compound & symmetry & method & remark & energy of mixing from WB and TaB in the Cmcm structure [meV/atom] \\
\hline
TaWB₂ & Pm, No. 6 & AM05 & doubtful: it includes the strain energy of another functional's geometry & -18.65 \\